PBE+rVV10L predicts that Na2PbO2 [C2/c] (remark: doubtful) has a hole mass (harmonic mean over directions) of 7.888 m_e.
GLLB-SC gives a freestanding sheet of SnPbSSe (-1.5% biaxial strain in its plane) a hole mass (harmonic mean over directions) of 0.195 m_e.
vdW-DF-cx gives ScInO<sub>3</sub> [C2/m, monoclinic] (on the lattice of GaInO3) a hole mass (harmonic mean over directions) of 2.215 m_e.
DFT (PBEsol) predicts that CsHgAs<sub>3</sub>O<sub>6</sub> [R3, rhombohedral] (+2% biaxial strain in the (0001) plane) has a hole mass (harmonic mean over directions) of 0.933 m_e, an energy relative to the unstrained cell of 1.748 meV/atom and a mean in-plane stress, positive in tension of 0.856 GPa.
DFT (PBEsol) predicts that anatase titanium(IV) oxide has a hole mass (harmonic mean over directions) of 1.409 m_e. In the lab, it shows a hole mass of 0.8 m_e (anatase, 298 K).
r2SCAN+D3(BJ) gives InGa<sub>3</sub>Te<sub>4</sub> [P3m1, trigonal] a hole mass (harmonic mean over directions) of 0.220 m_e.
DFT (r2SCAN) predicts that 4H-carborundum (-3.6% biaxial strain in the (0001) plane, other dimensions held) has a hole mass (harmonic mean over directions) of 0.706 m_e. Experimentally, unstrained SiC (4H, P63mc) has a hole mass of 1 m_e (300 K).
DFT (PBEsol) predicts that NbVO5 [Cm] (-2.4% biaxial strain in the (001) plane) (remark: doubtful) has a hole mass (harmonic mean over directions) of 2.125 m_e.
rVV10 predicts that AgNO2 [Imm2] has a hole mass (harmonic mean over directions) of 1.701 m_e.
DFT (PBEsol) gives cubic zirconium(IV) oxide [Fm-3m, cubic] a hole mass (harmonic mean over directions) of 0.698 m_e.
AM05 gives TeSe<sub>2</sub> [P4<sub>3</sub>2<sub>1</sub>2, tetragonal] (+2% biaxial strain in the (110) plane, other dimensions held) a hole mass (harmonic mean over directions) of 0.505 m_e.
LAK gives MgZnSe<sub>2</sub> [Cm, monoclinic] a hole mass (harmonic mean over directions) of 0.503 m_e.